{"compound": "amorphous HfAl2O5", "system": "reaction Hf-O + H2 → Hf-H + H-O of one molecule with one Hf-O bond, at one 2 Å bond picked as typical, with the attacked Hf bonded to 7 O, and the leaving O to 1 Al and 2 Hf at angles of 103° and 121° to the bond", "method": "rev-vdW-DF2 on r²SCAN+rVV10 geometries", "remark": "the same calculation in r2SCAN+rVV10 missed its lab check on reaction energies; a learned potential made the glass; the search is unsure in glasses with a metal; the attacked bond doesn't fully break", "reaction energy (from the free gas and the empty glass, negative if favourable) [eV]": 1.76}
{"compound": "4H-SiC", "system": "carbon vacancy complexed with a scandium-for-silicon substitution, 4H polytype, charge 0, spin 1/2, on the hexagonal site of C and the quasi-cubic site of Si, about Cs symmetry, nucleus: Si with 4 C at 1.88 to 1.89 Å, 3.01 Å from the atom with the most spin, mean of 2 alike", "method": "r²SCAN on HSE06 geometries", "remark": "the isotropic part lacks core polarization", "isotropic ²⁹Si hyperfine coupling a [MHz]": -16.9, "axial ²⁹Si hyperfine coupling b (A∥ = a + 2b) [MHz]": -1.79}
{"compound": "amorphous In-Zn mixed oxide with a molar In-to-Zn ratio of 1:2", "system": "O atom (bonded to 1 In and 2 Zn; 1.42 Å from the defect) at interstitial H (charge +1; as a hydroxyl; nearest metals Zn at 2.4 Å, Zn at 2.4 Å, Zn at 2.5 Å, Zn at 2.6 Å and In at 2.6 Å)", "method": "LAK on r²SCAN geometries", "remark": "such values missed their lab check; a learned potential made the glass", "quadrupole coupling C_Q of ¹⁷O [MHz]": 2.18}
{"compound": "HfSiO4", "space_group": "I41/amd", "system": "Si on Hf's site next to Ti on Hf's site, charge -1, spin 1/2, about Cs symmetry, nucleus: O with 2 Si at 1.64 to 1.69 Å, 2.84 Å from the atom with the most spin", "method": "DD-PBE0 on HSE06 geometries", "isotropic ¹⁷O hyperfine coupling a [MHz]": -9.01, "axial ¹⁷O hyperfine coupling b (A∥ = a + 2b) [MHz]": -2.63, "quadrupole coupling eQVzz/h of ¹⁷O [MHz]": -7.54, "net spin on the atom (in its Voronoi cell) [electrons]": 0.020}
{"compound": "SrTiO3 with an amorphous structure", "system": "reaction Ti-O + H2 → Ti-H + H-O of one molecule with one Ti-O bond, for cleavage of one typical 1.74 Å bond between the Ti under attack (bound to 5 O) and the departing O (bound to 1 Ti and 3 Sr, at 111°, 127° and 142° to that bond)", "method": "PBE0-D3(BJ) on r²SCAN+rVV10 geometries", "remark": "a learned potential made the glass; reducing the cations instead may be far more favourable; the attacked bond doesn't fully break", "computed gap of the cell at Γ (at the transition state) [eV]": 4.86, "computed gap of the cell at Γ (in the product) [eV]": 5.20}
{"compound": "pristine (10-10) face of AlN", "system": "ordered monolayer of the phosphonic acid C6H2F5O3P (R-PO(OH)2 → RPO3H* + H*, R = pentafluorophenyl, H* on a surface anion)", "method": "BEEF-vdW on rev-vdW-DF2 geometries", "remark": "not checked against measurements; a small difference, which magnifies errors; at one density or more, protons moved, so the layer isn't quite the equation's product", "reaction energy per added molecule (on going from 2.59 to 3.24 per nm², negative if favourable) [eV]": -7.5}
{"compound": "amorphous In-Ga-Zn oxide (In:Ga:Zn = 1:3:6)", "system": "O atom (of those within 4 Å) whose 1s level changes most at interstitial H (charge -1)", "method": "DFT (r2SCAN)", "remark": "such values missed their lab check; a learned potential made the glass; some sites include a lasting rearrangement of the glass; most sites probably have a lower form", "size of the quadrupole coupling C_Q of ¹⁷O (mean over the 7 sites where it's bonded to 1 Ga and 3 Zn) [MHz]": 2.85, "size of the quadrupole coupling C_Q of ¹⁷O (mean over the 3 sites where it's bonded to 1 In, 1 Ga and 1 Zn) [MHz]": 4.57, "size of the quadrupole coupling C_Q of ¹⁷O (mean over the 3 sites where it's bonded to 4 Zn) [MHz]": 1.88}
{"compound": "α-cristobalite SiO2(101) with 4.9 single silanols per nm²", "system": "reaction O-SiH2I* + OH → O-SiHI* + H2O (hydrogen abstraction by a radical; following O-H* + SiH2I2 → O-SiH2I* + HI; the grafted Si is bonded to one O of the surface), 1.63 nm² cell", "method": "transition-state theory on HSE06-D3(BJ)//r²SCAN+rVV10 with a ωB97M-V cluster correction", "remark": "not checked against measurements; a lower path may exist; depends by tenths of an eV on whether the radical is hydrogen-bonded; depends on whether the radical takes a hydrogen bond; the saddle may be that of another motion", "log10 of the rate of crossing the barrier in s⁻¹ (from the gas at 1 Torr, per free site, 200 °C)": 5.0, "log10 of the rate of crossing the barrier in s⁻¹ (from the gas at 1 Torr, per free site, 300 °C)": 4.8, "log10 of the rate of crossing the barrier in s⁻¹ (from the gas at 1 Torr, per free site, 400 °C)": 4.7, "log10 of the rate constant of crossing the barrier in s⁻¹ (from the adsorbed state, 100 °C)": 11.0, "log10 of the rate constant of crossing the barrier in s⁻¹ (from the adsorbed state, 200 °C)": 11.5, "log10 of the rate constant of crossing the barrier in s⁻¹ (from the adsorbed state, 300 °C)": 11.8}
{"compound": "2-atom Nb cluster on CH3-covered Si(111) with full coverage of one CH3 on each top-layer Si atom", "system": "adsorption only, no surface reaction", "method": "HSE06+D3(BJ)//r²SCAN+rVV10", "remark": "the same calculation in r2SCAN+rVV10 missed its lab check; rests on an intact structure that is metastable against reacting with the surface", "energy of the heaped or upright form less the flat-lying form [eV]": 0.18}
{"compound": "splitting of surface-bound WO2Cl2 into adsorbed WOCl2 and one oxygen adatom on the silicon-terminated (112) face of tetragonal WSi2 precovered with 18.5 tungsten atoms per square nanometer", "system": "surface cell area 1.24 nm²", "method": "harmonic transition-state theory on optB88-vdW//rev-vdW-DF2", "remark": "the same calculation in rev-vdW-DF2 missed its lab check on clean surfaces' barriers; the barrier may be too high, as the path starts above the reactants' lowest state; the surface itself rearranges; the layer is metastable; only an estimate, as no saddle converged; may be too fast, as any rise to the separated fragments isn't counted; further bonds break past the saddle", "log10 of the reaction probability per collision from the gas (300 °C)": 0.0}
{"compound": "amorphous phase of In-Ga-Zn-O with 4:1:1 cation stoichiometry", "system": "In atom (bonded to 6 O; 3.40 Å from the defect) at interstitial H (charge -1; as a hydroxyl; nearest metals Zn at 2.3 Å, In at 2.6 Å, In at 2.6 Å, Zn at 2.9 Å and In at 3.0 Å)", "method": "HSE06 on r²SCAN geometries", "remark": "such values missed their lab check, which had only other elements; a learned potential made the glass; it may ionize in a larger cell; metals trap two of the electrons, and in HSE06 such forms are almost never as stable as charge +1", "quadrupole coupling C_Q of ¹¹⁵In [MHz]": -197}
{"compound": "TiAlN2", "space_group": "I41/amd, no. 141", "system": "S at a vacancy trap on the Ti sublattice, S with 2 NN N, one host atom moved: Al_Al → Al_Ti", "method": "DFT (r2SCAN)", "remark": "not checked against measurements; the small cell strains the interstitial, raising its energy; the lone vacancy reconstructs, with one Al atom moved from its own site to a site of Ti", "binding energy of interstitial S to the vacancy (positive if they attract, without zero-point energy) [eV]": 1.39, "binding energy of interstitial S to the vacancy (positive if they attract, with zero-point energy) [eV]": 1.39}
{"compound": "amorphous In-Ga mixed oxide with a molar In-to-Ga ratio of 1:2", "system": "O atom (bonded to 3 In and 1 Ga; to 2 In and 2 Ga without the defect; 3.55 Å from the defect) at an O vacancy (charge 0; the missing O was bonded to 3 Ga; nearest metals Ga at 1.6 Å, Ga at 2.0 Å, Ga at 2.1 Å, In at 3.3 Å and Ga at 3.4 Å)", "method": "DFT (r2SCAN)", "remark": "such values missed their lab check; a learned potential made the glass; includes a lasting rearrangement of the glass", "quadrupole coupling C_Q of ¹⁷O [MHz]": 2.57, "field-gradient asymmetry η": 0.58}
{"compound": "glassy In2O3", "system": "O atom (neighbours In at 2.10 Å (which has 5 O), In at 2.10 Å (4 O), In at 2.26 Å (5 O), In at 2.34 Å (5 O); 2.89 Å from the defect) at an O vacancy holding one H (charge 0; as H on metal; the missing O was bonded to 4 In; nearest metals In at 2.4 Å, In at 2.5 Å, In at 2.5 Å, In at 2.5 Å and In at 2.6 Å)", "method": "DFT (r2SCAN)", "remark": "a learned potential made the glass; it may ionize in a larger cell; this form is never the stable one in HSE06", "net s spin on the atom (in its PAW sphere) [electrons]": 0.006, "net p spin on the atom (in its PAW sphere) [electrons]": 0.044}
{"compound": "free-standing (101) slab of tetragonal (P42/nmc) HfO2 with 6 cation layers", "system": "indexed on a 3.6 × 3.6 × 5.2 Å cell, with 2 H2O taken up on each face, doped with 1 Ti for Hf per 45 Å² cell, dopants in the second cation layer at the face with the lower vacuum level before doping", "method": "one-shot HSE06 on r²SCAN+rVV10 orbitals and geometries", "remark": "not checked against measurements; the doped film is only metastable; sensitive to the arrangement of H; the k-mesh can miss a band edge", "ionisation energy (face with the higher vacuum level before doping) [eV]": 7.72, "ionisation energy (face with the lower vacuum level before doping) [eV]": 7.16, "electron affinity (face with the higher vacuum level before doping) [eV]": 2.92, "electron affinity (face with the lower vacuum level before doping) [eV]": 2.36, "computed band gap (counting any surface states) [eV]": 4.80}
{"compound": "hexagonal La2O3", "system": "silicon-for-lanthanum substitution complexed with a silicon-for-lanthanum substitution, charge 0, C1 but nearly Cs symmetry, local vibrational mode: the 5th highest of 6, mainly a stretch of O-Si", "method": "DFT (r2SCAN)", "remark": "its lab check passed, but had no case like this", "isotope shift of the harmonic wavenumber (³⁰Si in place of ²⁸Si at both of the defect's Si) [cm-1]": -7.8, "isotope shift of the harmonic wavenumber (¹⁸O in place of ¹⁶O at an O 1.72 Å from the defect's Si) [cm-1]": -22.9}
{"compound": "diffusive transport of chlorine along the Σ5[001](310) symmetric tilt GB in tungsten (bcc)", "method": "RPBE", "remark": "the same calculation in r2SCAN missed its lab check", "energy of the substitutional Cl above the most stable state of Cl there [eV]": 0.00, "energy of the Cl interstitial or interstitialcy above the most stable state of Cl there [eV]": 0.32}
{"compound": "homogeneous gas reaction in which TaH3Cl2 and SiH4 swap ligands to yield TaH4Cl and SiH3Cl", "method": "PBE0-D3(BJ)//ωB97X-D3(BJ)", "remark": "not checked against measurements", "reaction enthalpy at 298 K [kJ/mol]": 123.8}
{"compound": "the fifth transition state in the aqueous cleavage of the Si-N bond of Si(NH2)(OH)2-N(SiH3)2 (a cluster model of silicon nitride) by HO2⁻ (keeping its O-O bond)", "system": "3 further explicit waters, etchant at 1 mol/L, associative path; at this point: Si-N breaks", "method": "ωB97M-V/SMD//B3LYP-D4", "Si-N Wiberg bond order (bond to the leaving group)": 0.22, "intrinsic atomic orbital charge on the central Si [e]": 1.79, "intrinsic atomic orbital charge on the leaving N [e]": -1.13}
{"compound": "an O vacancy near the interface of amorphous Al2O3 on amorphous SiO2", "system": "0.9 Å into the amorphous SiO2 from interface 1, total charge +1, reaction: Si-H-Si → Si-Si + H on a nearby anion", "method": "HISS + transition-state theory with a kT/h prefactor", "remark": "one path at one site in one model; not checked against measurements", "log10 of the zero-point-corrected forward rate per second (at 125 °C)": -3.7, "log10 of the zero-point-corrected forward rate per second (at 400 °C)": 3.3, "log10 of the zero-point-corrected reverse rate per second (at 125 °C)": -2.2, "log10 of the zero-point-corrected reverse rate per second (at 400 °C)": 4.2}
{"compound": "zinc-blende AlAs", "system": "oxygen-for-arsenic substitution, charge +1, C3v symmetry, local vibrational mode: the 3rd highest of 5, mostly of atoms other than the defect's O, degenerate, in a phonon gap", "method": "DFT (r2SCAN)", "remark": "the structure may be metastable in r2SCAN", "share of the mode's kinetic energy (on an Al 1.94 Å from the defect's O, the highest in share of 3 such)": 0.18, "share of the mode's kinetic energy (on an Al 1.94 Å from the defect's O, the 2nd highest in share of 3 such)": 0.15, "share of the mode's kinetic energy (on a nearby Al, the higher in share of 2 such)": 0.07, "share of the mode's kinetic energy (on an Al 1.94 Å from the defect's O, the 3rd highest in share of 3 such)": 0.07, "share of the mode's kinetic energy (on a nearby Al, the lower in share of 2 such)": 0.06}
{"compound": "CdS", "space_group": "F-43m, no. 216", "system": "under uniaxial tension along [111], all other stress components relaxed", "method": "DFT (r2SCAN)", "true tensile stress (at 15% tensile strain) [GPa]": 10.4, "true tensile stress (at 16.7% tensile strain) [GPa]": 10.7, "true tensile stress (at 17.5% tensile strain) [GPa]": 10.6, "true tensile stress (at 18.1% tensile strain) [GPa]": 10.5, "true tensile stress (at 18.8% tensile strain) [GPa]": 10.2, "true tensile stress (at 20% tensile strain) [GPa]": 9.00}
{"compound": "amorphous In-Ga-Zn oxide (In:Ga:Zn = 1:3:2)", "system": "O atom (bonded to 2 Ga and 1 Zn at 1.83 to 1.93 Å), defect-free, quenched sample 6", "method": "DFT (r2SCAN)", "remark": "such values missed their lab check; a learned potential made the glass", "quadrupole coupling C_Q of ¹⁷O [MHz]": 5.37, "field-gradient asymmetry η": 0.55}
{"compound": "P21/c Hf0.5Zr0.5O2 with 6.25% of the cations replaced by Ba, charge-balanced by O vacancies at 3.12% site concentration", "system": "in-plane cell vectors of the polar phase's (001) plane scaled by 0% biaxial strain, own orientation of lowest energy, one special quasi-random Hf15Zr15Ba2O62 cell", "method": "DFT (LDA)", "remark": "not checked against measurements", "mean static permittivity (at fixed strain)": 18.8, "static permittivity normal to the film (at fixed strain, with its long axis along the film's normal and its twofold axis in the film's plane)": 16.1, "mean optical permittivity": 5.13, "lowest principal static permittivity (at fixed strain)": 15.6, "middle principal static permittivity (at fixed strain)": 20.4, "highest principal static permittivity (at fixed strain)": 20.4}
{"compound": "amorphous InGaZnO4 cooled from the melt at 3 K/ps", "system": "O atom (of those within 4 Å) whose 1s level changes most at an O vacancy (charge +2)", "method": "HSE06 ΔSCF on r²SCAN geometries", "remark": "not checked against measurements; a learned potential made the glass; without the cell's charged background, about 0.2 eV higher per unit of positive charge; some sites aren't minima in HSE06; some sites include a lasting rearrangement of the glass", "core-level O 1s binding-energy shift (relative to its element's mean in the defect-free film, mean over the 4 sites where it's bonded to 1 In, 1 Ga and 1 Zn) [eV]": 0.10, "core-level O 1s binding-energy shift (relative to its element's mean in the defect-free film, mean over the 4 sites where it's bonded to 1 In, 1 Ga and 2 Zn) [eV]": 0.33}
{"compound": "bare β-Mo2N(001)", "system": "ordered monolayer of the phosphonic acid C18H39O3P (R-PO(OH)2 → RPO3H* + ½ H2, R = octadecyl), 3.69 molecules per nm², 2 per cell", "method": "rev-vdW-DF2", "remark": "r2SCAN+rVV10's magnetism here may be an artefact; protons moved, so the layer isn't quite the equation's product", "number of gauche bonds in the tails [per cell]": 0, "mean number of bonds to the surface [per molecule]": 3, "mean bond length from the molecule's O to the surface's Mo [Å]": 2.17}
{"compound": "silicon-rich hydrogenated amorphous silicon nitride (SiN:H) with 13% H (modelled as Si52N56H16)", "system": "reaction Si-H + H2 → Si-H + H2 of one molecule with one Si-H bond, mean over 3 typical bonds", "method": "PBE0-D3(BJ) on r²SCAN+rVV10 geometries", "remark": "the same calculation in r2SCAN+rVV10 missed its lab check on reaction energies; the glass is a bond-switching model; an exchange, so it measures only a rearrangement of the glass", "reaction energy (from the free gas and the empty glass, with the by-product removed to the gas, negative if favourable) [eV]": 0.00}
{"compound": "a 3-atom Pd cluster on bare RuAl(110)", "system": "lowest form found, unreacted with the surface", "method": "r²SCAN+rVV10", "remark": "this method missed its lab check; the program warned about an electronic state; the slab's magnetism may be an artefact", "binding energy per atom against isolated adatoms (positive if bound) [eV]": 0.08, "energy to detach one atom as an isolated adatom [eV]": 0.15, "binding energy per atom against free atoms (positive if bound) [eV]": 4.38}
{"compound": "diffusion of the O self-interstitial in bulk corundum Al2O3", "system": "charge 0", "method": "hybrid DFT (HSE06)", "remark": "the same calculation in r2SCAN missed its lab check", "migration barrier [eV]": 1.49}
{"compound": "surface reaction CH3CH(CH3)NH_ads → CH3CH(CH3)N_ads + H_ads on NiSi(010) terminated by both Ni and Si atoms (axis convention b < a < c)", "method": "rev-vdW-DF2", "remark": "this method missed its lab check", "activation barrier from the adsorbed reactant [eV]": 1.05}
{"compound": "TiSi2O6 with an amorphous structure", "system": "one Ar atom, deepest energy well in a single cell, centered 2.72 Å from the closest atom of the undisturbed matrix, with a closest contact of 2.95 Å between Ar and O", "method": "r²SCAN on r²SCAN+rVV10 geometries", "remark": "not checked against measurements; a learned potential made the glass; bonds of the glass change; counted from a lower form of the glass", "solution energy (from the free gas, negative if bound) [eV]": 0.20}
{"compound": "β-Si3N4", "system": "interstitial rhodium, charge +2, spin 1/2, about Ci symmetry, nucleus: N with 3 Si at 1.78 to 1.80 Å and 1 Rh at 2.29 Å, 2.29 Å from the atom with the most spin, mean of 2 alike, the higher in isotropic coupling's size of 2 such", "method": "hybrid DFT (HSE06)", "net p spin on the atom (in its PAW sphere) [electrons]": 0.002}